Calculated properties

We ran HISS on ScRuCo2C (P4/mmm, no. 123) and found that its electronic DOS in a window of about ±0.4 eV centered on the Fermi energy is 0.312 states/eV per atom, its spin polarization near the Fermi level is -1.59 % and its maximum atom-resolved spin moment is 1.894 μB. We ran r2SCAN+rVV10 on ScNi2Zn (Immm) (remark: doubtful: the average over energy may be far from the value at the Fermi level itself, and can even change the other way) and found that its electronic DOS in a window of about ±0.4 eV centered on the Fermi energy is 0.640 states/eV per atom. We ran r2SCAN+rVV10 on CdMnSn (P4/nmm, no. 129) (remark: not the ground state) and found that its electronic DOS in a window of about ±0.4 eV centered on the Fermi energy is 0.513 states/eV per atom and its maximum atom-resolved spin moment is 4.037 μB. When Hf3ZrSe5Te3 (P3m1, no. 156) is calculated with rVV10, the electronic DOS in a window of about ±0.4 eV centered on the Fermi energy is 0.254 states/eV per atom, the isotropic shear modulus μ (Hill approximation) is 20.59 GPa, the VRH-averaged elastic modulus E is 50.95 GPa, the elastic constant C11 is 88.70 GPa, the elastic constant C12 is 18.55 GPa and the elastic constant C13 is 12.71 GPa. When B2 nickel monoaluminide is calculated with HISS, the electronic DOS in a window of about ±0.4 eV centered on the Fermi energy is 0.269 states/eV per atom. We ran LDA on Hf2V3NbN6 (P-6m2, no. 187) (on the lattice of Hf2Ta3NbN6) and found that its electronic DOS in a window of about ±0.4 eV centered on the Fermi energy is 0.481 states/eV per atom. We ran HISS on Pd3Ge (I4/mcm, no. 140) and found that its electronic DOS in a window of about ±0.4 eV centered on the Fermi energy is 0.174 states/eV per atom. When MnCu2Al3 (Cmmm) is calculated with GGA-PBEsol, the electronic DOS in a window of about ±0.4 eV centered on the Fermi energy is 0.495 states/eV per atom, the isotropic shear modulus μ (Hill approximation) is 63.79 GPa, the VRH-averaged elastic modulus E is 164.7 GPa, the highest Γ-point phonon frequency of the simulation cell is 365.2 cm^-1, the maximum atom-resolved spin moment is 1.209 μB and the polycrystalline Poisson's ratio ν (Hill average) is 0.291. We ran GGA-PBEsol on Zr3ZnIn2 (P4/mmm) and found that its electronic DOS in a window of about ±0.4 eV centered on the Fermi energy is 0.726 states/eV per atom. We ran GGA-PBEsol on HfPd2Al (P63/mmc) and found that its electronic DOS in a window of about ±0.4 eV centered on the Fermi energy is 0.508 states/eV per atom, its isotropic shear modulus μ (Hill approximation) is 60.00 GPa, its VRH-averaged elastic modulus E is 161.1 GPa, its total energy with respect to the Fm-3m structure is -4.89 meV per atom, its polycrystalline Poisson's ratio ν (Hill average) is 0.342 and its polycrystalline longitudinal elastic wave velocity vl is 4.874 km/s. When Zr2O (Pnnm) is calculated with GGA-PBEsol, the electronic DOS in a window of about ±0.4 eV centered on the Fermi energy is 0.504 states/eV per atom. We ran HSE on Sn4As7N (R3) and found that its electronic DOS in a window of about ±0.4 eV centered on the Fermi energy is 0.239 states/eV per atom.